HfVS4 [P2/m] / r2SCAN+rVV10 / net spin moment: 0.17 μB per atom
HfRuIrIn [P6_3mc] / DFT-r2SCAN (remark: the magnetic order is undecided) / net spin moment: 0.11 μB per atom
Hf2Ni3 [Cmcm] / DFT-r2SCAN (remark: the magnetic order is undecided) / net spin moment: 0.00 μB per atom
Ti4CuO2 [P6_3/mmc] / DFT-r2SCAN / net spin moment: 0.00 μB per atom
TaW3 [Pm-3n] / DFT-r2SCAN / net spin moment: 0.00 μB per atom
Ga2Ti5N3 [R-3m] / DFT-r2SCAN / net spin moment: 0.00 μB per atom
Ti9CuC6Sb2 [C2/m] / DFT-PBEsol / net spin moment: 0.00 μB per atom
Se2S [C2] / DFT-HSE06 / net spin moment: 0.00 μB per atom